Simulation summary

## trigonal ordered Sn0.25Ge0.125Si0.625 [P3m1], biaxial ε_∥ = +1.6%, (0001) plane
TPSS results
V/N: 24.9 Å³ per atom

## tetragonal Ir10NiPt [I4/mmm]
HSE12s results
V/N: 13.7 Å³ per atom